Relaxed structures from a DFT study of the reaction O-H* + ZrCl4 → O-ZrCl3* + HCl (first ligand exchange) on hydroxylated β-Ga2O3(010), with 5.8 terminal OH and 5.8 bridging OH per nm²

They can include metastable forms and reference structures, such as a clean host or a free molecule. Learned potentials proposed many of the starting structures, and made any amorphous part.

A slab (Cl3Ga48H31O88Zr), relaxed in r2SCAN+rVV10 with the first 64 atoms held:
171
Lattice="11.595 0 0 -2.9132 11.8541 0 0 0 27.5" pbc="T T F"
H 0.086 2.013 6
H 5.877 2.017 6.003
H 3.481 5.823 6.08
H 9.279 5.826 6.08
H 0.776 6.104 6.14
H 6.575 6.106 6.142
H 3.143 9.469 6.338
H 8.938 9.467 6.337
O 2.661 6.245 6.366
O 8.458 6.245 6.366
O -0.102 5.953 6.536
O 5.697 5.956 6.538
O 2.764 10.25 6.752
O 8.56 10.249 6.751
O -0.211 1.915 6.909
O 5.583 1.913 6.912
H -0.789 7.461 7.335
H 5.008 7.463 7.335
H 4.661 0.448 7.402
H 10.461 0.448 7.402
H -1.98 11.414 7.382
H 3.818 11.414 7.382
H 4.384 3.201 7.571
H 10.173 3.206 7.567
Ga 0.117 4.928 8.009
Ga 5.914 4.929 8.009
Ga 2.827 6.977 7.999
Ga 8.624 6.977 8
O 1.466 0.061 8.066
O 7.263 0.062 8.067
O -1.32 7.886 8.054
O 4.477 7.888 8.054
O 1.3 11.826 8.139
O 7.098 11.827 8.137
O 1.547 3.789 8.156
O 7.344 3.789 8.156
O 4.306 3.982 8.153
O 10.102 3.983 8.155
O 1.374 8.075 8.207
O 7.172 8.075 8.207
Ga 1.709 9.922 8.244
Ga 7.506 9.922 8.244
Ga 1.116 1.959 8.26
Ga 6.912 1.959 8.261
Ga 2.921 4.041 9.534
Ga 8.717 4.042 9.535
Ga 4.236 1.049 9.645
Ga 10.034 1.049 9.644
O 2.686 2.036 9.598
O 8.483 2.036 9.598
O 0.06 5.902 9.586
O 5.857 5.903 9.587
O 2.857 5.961 9.554
O 8.654 5.961 9.555
Ga -0.029 7.827 9.558
Ga 5.768 7.827 9.558
O 0.17 9.835 9.603
O 5.967 9.835 9.604
Ga -1.381 10.825 9.586
Ga 4.416 10.825 9.587
O 2.834 9.941 9.747
O 8.632 9.941 9.747
O 0.026 1.931 9.768
O 5.823 1.93 9.769
O -1.288 7.88 11.042
O 4.505 7.879 11.041
O 1.541 3.851 11.129
O 7.337 3.855 11.135
O 4.151 3.987 11.052
O 9.94 3.982 11.062
Ga -0.042 4.836 11.069
Ga 5.765 4.851 11.09
Ga 2.897 7.005 11.065
Ga 8.7 7.005 11.069
O 1.329 8.012 11.14
O 7.129 8.01 11.133
O 4.274 0.048 11.189
O 10.072 0.048 11.187
Ga 1.328 1.872 11.22
Ga 7.124 1.876 11.217
Ga 1.548 9.993 11.211
Ga 7.348 9.993 11.209
O -1.4 11.817 11.156
O 4.394 11.816 11.155
O 8.567 2.066 12.65
Ga 2.977 4.049 12.557
Ga 8.77 4.053 12.59
O 0.045 5.892 12.578
O 5.839 5.899 12.607
O 2.815 5.968 12.583
O 8.61 5.97 12.587
Ga -0.117 7.812 12.566
Ga 5.682 7.811 12.552
O 0.096 9.8 12.648
O 5.894 9.789 12.637
Ga 4.351 1.069 12.728
Ga 10.145 1.074 12.725
O 0.165 1.933 12.737
O 5.963 1.933 12.739
O 2.777 2.068 12.658
O 2.71 9.93 12.74
O 8.517 9.929 12.734
Ga -1.472 10.814 12.71
Ga 4.325 10.801 12.701
O 4.264 4.053 14.024
O -1.397 7.836 14.021
O 4.39 7.852 14.035
O 10.027 4.035 14.061
Ga 0.034 4.866 14.088
Ga 2.811 6.974 14.119
Ga 8.614 6.95 14.136
O 10.084 0.029 14.233
Ga 7.221 1.889 14.231
O 1.597 3.886 14.162
O 7.417 3.923 14.184
Ga 5.869 4.91 14.165
O 1.246 7.945 14.171
O 7.061 7.949 14.151
Ga 1.447 9.97 14.227
Ga 7.265 9.975 14.22
O 4.369 11.816 14.242
O 4.276 0.044 14.254
Ga 1.398 1.889 14.261
O -1.432 11.83 14.259
Ga 3.164 3.991 15.495
Ga -0.303 7.88 15.536
Ga 5.572 7.874 15.472
O 5.829 2.01 15.611
O 8.6 2.123 15.579
O 2.801 2.163 15.628
Ga 8.914 3.992 15.623
O 0.161 5.935 15.641
O 0.052 9.718 15.58
O 5.852 9.716 15.557
O 0.028 1.962 15.652
O 2.742 5.888 15.654
O 8.634 5.92 15.678
O 5.76 5.951 15.689
O 2.757 9.863 15.711
O 8.558 9.885 15.725
Ga 4.242 1.036 15.822
Ga 10.021 1.005 15.812
Ga -1.4 10.817 15.818
Ga 4.391 10.803 15.794
H 1.795 5.946 15.932
H -0.082 2.766 16.201
H -0.369 5.432 16.329
H 6.214 2.363 16.432
H 9.136 6.423 16.385
H 2.233 10.215 16.462
H 8.02 10.265 16.46
O 10.387 4.069 16.83
O -1.305 7.492 17.024
O 4.193 4.137 17.1
O 4.776 7.644 17.202
O 4.48 0.04 17.303
O 7.331 11.818 17.267
O 4.543 11.522 17.431
O -1.21 11.575 17.431
H -1.694 8.223 17.513
H 0.876 0.106 17.745
Cl 7.264 3.825 17.738
Zr 5.592 5.729 17.732
H 0.697 11.734 17.711
H 6.469 11.679 17.696
H 3.831 3.639 17.842
H 10.12 4.109 17.754
H 4.841 8.381 17.821
H 3.691 11.827 17.773
Cl 7.411 7.075 18.598
Cl 4.317 5.578 19.753
